Calculated properties

Compound & Case & Functional & Remark & Result \\
\hline
amorphous In-Ga-Zn oxide (In:Ga:Zn = 1:1:2) & Zn atom (bonded to 5 O at 1.94 to 2.17 Å), defect-free, quenched sample 1 & r2SCAN & such values missed their lab check; a learned potential made the glass; the sign means little, as η is near 1 & quadrupole coupling C_Q of ⁶⁷Zn -23.6 MHz; field-gradient asymmetry η 0.99 \\
InGaZnO$_4$ in the amorphous phase & Zn atom (bonded to 4 O; 2.70 Å from the defect) at interstitial H (charge -1; as H on metal; nearest metals Zn at 1.7 Å, In at 1.9 Å, Zn at 2.7 Å, In at 2.9 Å and Ga at 3.3 Å) & r2SCAN & such values missed their lab check; a learned potential made the glass; usually not the lowest form at this charge; includes a lasting rearrangement of the glass & quadrupole coupling C_Q of ⁶⁷Zn -15.3 MHz; field-gradient asymmetry η 0.29 \\
amorphous multicomponent oxide with In, Ga and Zn cations in a mole ratio of 5:1:3 & Zn atom (bonded to 4 O; 3.78 Å from the defect) at an O vacancy (charge +2; the missing O was bonded to 2 In and 1 Zn; nearest metals Zn at 2.2 Å, In at 2.3 Å, In at 2.7 Å, Zn at 3.2 Å and In at 3.3 Å) & LAK on r²SCAN geometries & such values missed their lab check; a learned potential made the glass & quadrupole coupling C_Q of ⁶⁷Zn 21.2 MHz \\
amorphous In-Ga-Zn oxide (In:Ga:Zn = 5:1:6) & Zn atom (bonded to 5 O at 1.99 to 2.25 Å), defect-free, quenched sample 4 & LAK on r²SCAN geometries & such values missed their lab check; a learned potential made the glass & quadrupole coupling C_Q of ⁶⁷Zn -15.7 MHz \\
amorphous In-Zn oxide (In:Zn = 1:5) & Zn atom (bonded to 5 O; 3.52 Å from the defect) at an O vacancy (charge +2; the missing O was bonded to 3 In and 2 Zn; nearest metals In at 2.5 Å, In at 2.5 Å, Zn at 2.5 Å, In at 2.6 Å and Zn at 2.7 Å) & LAK on r²SCAN geometries & such values missed their lab check; a learned potential made the glass; the sign means little, as η is near 1 & quadrupole coupling C_Q of ⁶⁷Zn -9.7 MHz \\
amorphous indium-zinc oxide (1:3 In:Zn) & Zn atom (bonded to 4 O; 2.83 Å from the defect) at interstitial H (charge +1; as a hydroxyl; nearest metals Zn at 2.4 Å, Zn at 2.5 Å, Zn at 2.6 Å, In at 2.7 Å and Zn at 2.8 Å) & LAK on r²SCAN geometries & such values missed their lab check; a learned potential made the glass; includes a lasting rearrangement of the glass & quadrupole coupling C_Q of ⁶⁷Zn -23.1 MHz \\
amorphous multicomponent oxide with In, Ga and Zn cations in a mole ratio of 1:3:6 & Zn atom (bonded to 4 O at 1.91 to 2.04 Å), pristine, quenched model 1 & LAK on r²SCAN geometries & such values missed their lab check; a learned potential made the glass & quadrupole coupling C_Q of ⁶⁷Zn 19.5 MHz \\
amorphous multicomponent oxide with In, Ga and Zn cations in a mole ratio of 3:1:1 & Zn atom (bonded to 4 O; 2.50 Å from the defect) at interstitial H (charge -1; as H on metal; nearest metals Zn at 1.7 Å, In at 1.9 Å, Zn at 2.5 Å, Ga at 3.0 Å and In at 3.1 Å) & HSE06 on r²SCAN geometries & such values missed their lab check; a learned potential made the glass; usually not the lowest form at this charge & quadrupole coupling C_Q of ⁶⁷Zn -18.6 MHz \\
amorphous multicomponent oxide with In, Ga and Zn cations in a mole ratio of 1:3:2 & Zn atom (bonded to 4 O at 1.88 to 2.27 Å), pristine, quenched model 2 & LAK on r²SCAN geometries & such values missed their lab check; a learned potential made the glass & quadrupole coupling C_Q of ⁶⁷Zn 50.6 MHz \\
amorphous gallium-zinc oxide (1:1 Ga:Zn) & Zn atom (bonded to 4 O at 1.92 to 2.02 Å), pristine, quenched model 1 & r2SCAN & such values missed their lab check; a learned potential made the glass & quadrupole coupling C_Q of ⁶⁷Zn 11.0 MHz; field-gradient asymmetry η 0.36 \\
amorphous gallium-zinc oxide (1:5 Ga:Zn) & Zn atom (bonded to 4 O at 1.91 to 2.13 Å), pristine, quenched model 2 & r²SCAN with semicore states & such values missed their lab check; a learned potential made the glass & quadrupole coupling C_Q of ⁶⁷Zn 22.4 MHz \\
amorphous multicomponent oxide with In, Ga and Zn cations in a mole ratio of 2:1:3 & Zn atom (bonded to 4 O; 3.95 Å from the defect) at interstitial H (charge -1; as H on metal; nearest metals In at 1.7 Å, Ga at 2.6 Å, Zn at 2.7 Å, Ga at 2.8 Å and Zn at 3.1 Å) & HSE06 on r²SCAN geometries & such values missed their lab check; a learned potential made the glass; usually not the lowest form at this charge; includes a lasting rearrangement of the glass & quadrupole coupling C_Q of ⁶⁷Zn 24.8 MHz \\
amorphous gallium-zinc oxide (2:1 Ga:Zn) & Zn atom (bonded to 4 O; 3.12 Å from the defect) at interstitial H (charge -1; as H on metal; nearest metals Ga at 1.6 Å, Ga at 2.1 Å, Ga at 2.9 Å, Zn at 3.1 Å and Zn at 3.2 Å) & LAK on r²SCAN geometries & such values missed their lab check; a learned potential made the glass; usually not the lowest form at this charge; includes a lasting rearrangement of the glass & quadrupole coupling C_Q of ⁶⁷Zn -18.1 MHz \\
amorphous In-Ga-Zn oxide (In:Ga:Zn = 3:1:2) & Zn atom (bonded to 4 O; 2.18 Å from the defect) at interstitial H (charge +1; as a hydroxyl; nearest metals Zn at 2.2 Å, Ga at 2.5 Å, In at 2.6 Å, In at 2.9 Å and In at 2.9 Å) & r2SCAN & such values missed their lab check; a learned potential made the glass & quadrupole coupling C_Q of ⁶⁷Zn -16.8 MHz; field-gradient asymmetry η 0.74 \\
amorphous multicomponent oxide with In, Ga and Zn cations in a mole ratio of 4:1:1 & Zn atom (neighbours O at 1.92, 2.07, 2.10 and 2.22 Å; H at 1.76 Å; nearest metal In at 2.78 Å; 1.64 Å from the defect) at an O vacancy holding one H (charge -1; as H on metal; the missing O was bonded to 3 In and 1 Zn; nearest metals Zn at 1.6 Å, In at 2.1 Å, In at 2.2 Å, In at 3.6 Å and In at 3.7 Å) & r2SCAN & such values missed their lab check; a learned potential made the glass; it may ionize in a larger cell; metals trap two of the electrons, and in HSE06 such forms are almost never as stable as charge +1; includes a lasting rearrangement of the glass & quadrupole coupling C_Q of ⁶⁷Zn 32.3 MHz; field-gradient asymmetry η 0.31 \\
amorphous gallium-zinc oxide (1:2 Ga:Zn) & Zn atom (bonded to 4 O at 1.92 to 2.11 Å), pristine, quenched model 1 & HSE06 on r²SCAN geometries & such values missed their lab check; a learned potential made the glass & quadrupole coupling C_Q of ⁶⁷Zn 20.9 MHz \\
amorphous multicomponent oxide with In, Ga and Zn cations in a mole ratio of 2:1:1 & Zn atom (neighbours O at 1.90, 1.91, 2.05 and 2.31 Å; nearest metal Ga at 3.21 Å; 3.06 Å from the defect) at an O vacancy (charge +2; the missing O was bonded to 3 In and 1 Zn; nearest metals In at 2.1 Å, In at 2.4 Å, Zn at 2.5 Å, In at 2.8 Å and Zn at 3.1 Å) & LAK on r²SCAN geometries & such values missed their lab check; a learned potential made the glass; includes a lasting rearrangement of the glass & quadrupole coupling C_Q of ⁶⁷Zn 33.0 MHz; field-gradient asymmetry η 0.77 \\
amorphous multicomponent oxide with In, Ga and Zn cations in a mole ratio of 1:2:1 & Zn atom (bonded to 4 O at 1.95 to 1.98 Å), pristine, quenched model 1 & HSE06 on r²SCAN geometries & such values missed their lab check; a learned potential made the glass & quadrupole coupling C_Q of ⁶⁷Zn -6.2 MHz \\
amorphous multicomponent oxide with In, Ga and Zn cations in a mole ratio of 1:1:4 & Zn atom (bonded to 4 O at 1.97 to 2.09 Å), pristine, quenched model 1 & r²SCAN with semicore states & such values missed their lab check; a learned potential made the glass; the sign means little, as η is near 1 & quadrupole coupling C_Q of ⁶⁷Zn -11.6 MHz \\
amorphous multicomponent oxide with In, Ga and Zn cations in a mole ratio of 4:2:3 & Zn atom (bonded to 5 O at 2.02 to 2.20 Å), pristine, quenched model 1 & HSE06 on r²SCAN geometries & such values missed their lab check; a learned potential made the glass & quadrupole coupling C_Q of ⁶⁷Zn 14.8 MHz \\
amorphous indium-zinc oxide (1:2 In:Zn) & Zn atom (bonded to 4 O at 1.89 to 2.11 Å), pristine, quenched model 2 & r2SCAN & such values missed their lab check; a learned potential made the glass & quadrupole coupling C_Q of ⁶⁷Zn 28.3 MHz; field-gradient asymmetry η 0.50 \\
amorphous In-Zn oxide (In:Zn = 2:1) & Zn atom (bonded to 4 O; 3.26 Å from the defect) at an O vacancy (charge +2; the missing O was bonded to 3 In; nearest metals In at 2.2 Å, In at 2.4 Å, In at 2.6 Å, In at 3.2 Å and Zn at 3.3 Å) & HSE06 on r²SCAN geometries & such values missed their lab check; a learned potential made the glass & quadrupole coupling C_Q of ⁶⁷Zn 10.3 MHz \\
amorphous multicomponent oxide with In, Ga and Zn cations in a mole ratio of 10:1:1 & Zn atom (bonded to 5 O; 2.73 Å from the defect) at interstitial H (charge -1; as H on metal; nearest metals In at 1.9 Å, In at 1.9 Å, In at 2.4 Å, Zn at 2.7 Å and In at 3.0 Å) & r2SCAN & such values missed their lab check; a learned potential made the glass; usually not the lowest form at this charge & quadrupole coupling C_Q of ⁶⁷Zn -16.7 MHz; field-gradient asymmetry η 0.43 \\
amorphous multicomponent oxide with In, Ga and Zn cations in a mole ratio of 2:1:2 & Zn atom (bonded to 4 O at 1.90 to 2.33 Å), pristine, quenched model 4 & LAK on r²SCAN geometries & such values missed their lab check; a learned potential made the glass & quadrupole coupling C_Q of ⁶⁷Zn 31.1 MHz \\